Calculated properties

[DFT-PBEsol] α-cristobalite SiO2(101) with 4.9 single silanols per nm², band of the antisymmetric Hf-Cl stretch of Cl bonded to Hf (one mode per cell) at the reacting site after the step Zr-O-H* + HfCl4 → Zr-O-HfCl3* + HCl (earlier: ZrCl4 binds at O-H and loses Cl as HCl, then H2O replaces the grafted group's Cl with OH, releasing HCl (three times)), 1.6 nm² cell (remark: the product may have lower forms): d_avg of the bonds involved in the stretching mode = 2.402 Å
[RPBE] Ar at the Σ13 (510)[001] STGB in bcc Mo, one segregated atom for every 0.76 nm² of boundary (remark: only its sign in r2SCAN was checked against measurements): solute-induced change in the work of separation per solute atom in the Rice-Wang model, lowest-energy site on either fracture surface (negative = embrittling) = -6.27 eV
[ωB97X-D3(BJ)] protonolysis reaction SiF(CH3)3(g) + HF(g) → SiF2(CH3)2(g) + CH4(g): interatomic distance R(Si-F) of the newly created bond in the first product = 1.60 Å, first-product Mayer bond order for the newly created Si–F bond = 1.10, Si Hirshfeld charge (first product) = 0.52 e, H-C bond length in the second product (bond formed by the reaction) = 1.10 Å, MBO of the newly formed H–C bond in product 2 = 1.00
[DFT-r2SCAN] amorphous In-Zn mixed oxide with a molar In-to-Zn ratio of 2:1, O atom (bonded to 3 In; 2.97 Å from the defect) at an O vacancy (charge 0; the missing O was bonded to 3 In and 1 Zn; nearest metals Zn at 1.8 Å, In at 1.8 Å, In at 2.5 Å, In at 2.7 Å and Zn at 3.8 Å) (remark: such values missed their lab check; a learned potential made the glass): ¹⁷O quadrupolar coupling constant C_Q = 3.83 MHz, EFG tensor asymmetry = 0.43
[r2SCAN+rVV10] amorphous Ta2O5 with 4.7 OH per nm², etch step *Ta + *OH + HCl(g) + H2O(g) → *Ta-Cl + H2O(g) + H2O(g) (HCl turning OH into H2O, with H2O as the proton's relay), at a site with one Ta that starts bonded to O at 1.90, O at 1.90, O at 1.90, O at 2.04, O at 2.09 and O at 2.10 Å, 1.27 nm² cell (remark: one patch of a glass that a learned potential made; the saddle covers only a later part of the step; the surface is metastable, as it has a lower form): Ta-Cl distance at the transition state (a bond that the reaction forms) = 3.09 Å, O-H distance at the TS (shorter of the two bonds formed) = 1.00 Å, O···H distance in the TS, longer of the two bonds that form = 1.05 Å, chlorine–hydrogen separation in the transition state for the bond that breaks = 2.00 Å, oxygen–hydrogen separation in the transition state for the bond that breaks = 1.44 Å, oxygen–tantalum separation in the transition state for the bond that breaks = 2.17 Å
[HISS] interstitial H near the orthorhombic Hf0.5Zr0.5O2(100)/amorphous Al2O3 interface, 0.1 Å into the amorphous Al2O3 from interface 1, bonded to 1 O at charge +1, bonded to 2 Al at charge -1, Fermi level at the VBM of orthorhombic Hf0.5Zr0.5O2, against H2 molecules (remark: one site in one model; the H stays a proton, with its electrons on the stack's own atoms; not checked against measurements): E^f (q = 0) = 2.07 eV
[r2SCAN+rVV10 + harmonic transition-state theory on rescaled r2SCAN geometries and vibrations] Hf (space group P63/mmc), F migration by the interstitial mechanism, in the fastest direction, nearly isotropic (remark: not checked against measurements): log₁₀ D (D in m²/s) at 100 °C = -27.2, log₁₀ D (D in m²/s) at 400 °C = -17.9, log₁₀ D (D in m²/s) at 800 °C = -13.7, apparent activation energy of the diffusion coefficient at 400 °C = 1.53 eV, log10 D0 (D0 in m²/s, T = 400 °C) = -6.5
[DFT-r2SCAN] amorphous indium gallium zinc oxide with an atomic ratio of In:Ga:Zn = 3:1:1, O atom (bonded to 1 In and 2 Zn; 2.65 Å from the defect) at an O vacancy holding one H (charge -1; as H on metal; the missing O was bonded to 3 In and 1 Zn; nearest metals In at 2.0 Å, Zn at 2.2 Å, In at 2.3 Å, In at 2.3 Å and Ga at 3.0 Å) (remark: not checked against measurements; a learned potential made the glass; it may ionize in a larger cell; metals trap two of the electrons, and in HSE06 such forms are almost never as stable as charge +1; includes a lasting rearrangement of the glass; without the cell's charged background, about 0.2 eV higher per unit of positive charge; with the core hole its sign may differ): O 1s BE shift (initial state only) vs. mean O BE of the defect-free film = -0.12 eV, initial-state contribution to the O 1s binding energy shift, referenced to the same atom with no defect present = 0.21 eV
[CCSD(T)//ωB97X-D3(BJ)] gas-phase dissociative ionization e⁻ + Pt(MeCp)Me → Pt(MeCp) + CH3⁺ + 2 e⁻ (remark: not checked against measurements; a ground state's spin is unsure): thermochemical onset at 0 K = 12.74 eV
[DFT-r2SCAN] GaP (space group F-43m, #216), Ni interstitial at the P core of the perfect 60° dislocation, Burgers vector 1/2⟨110⟩, line along ⟨110⟩, glide plane (111), core structure: glide set, with a 5/7 ring and a single period, one defect per 15.4 Å of line: Ni nearest-neighbour distance at the dislocation core (q = 0) = 2.10 Å, Löwdin Q(Ni), core site, charge state 0 = 0.51 e, lowest-energy site to core center distance (q = 0) = 0.8 Å, excess Voronoi cell volume in the defect-free core at its preferred segregation site (charge state 0) = 0.0 %
[r2SCAN on r2SCAN+rVV10 geometries] hydroxylated wurtzite ZnO(10-10), with 3.0 terminal OH, 3.0 bridging OH and 3.0 H2O per nm², Zr atom (in C6H18N3Zr; bonded to 3 N, and to 2 O of the surface) of the adsorbed product of the step O-H* + Zr(NMe2)4 → O-Zr(NMe2)3* + HNMe2, coverage 0.75 per nm² (remark: the product may have lower forms): ground-state partial charge on Zr from Bader analysis = 2.45 e, Bader charge on Zr in the core-hole state, including the charge of the hole = 2.39 e, core-hole-induced increase in the adsorbate's Bader electron count (overestimates CT) = 0.25
[r2SCAN on r2SCAN+rVV10 geometries] bare (001) surface of monoclinic HfO2, surface Hf atom (bonded to H and 6 O; 1.1 Å below the adsorbate-free surface's top heavy atom) beside reacted trisilylamine (split into H8NSi3 (on Hf and O) and H (on Hf)), coverage 0.95 × 10¹⁴ cm⁻² (remark: the surface is metastable, as it has a lower form; other products may be lower): ground-state partial charge on Hf from Bader analysis = 2.58 e, Bader charge on Hf in the core-hole state, including the charge of the hole = 2.69 e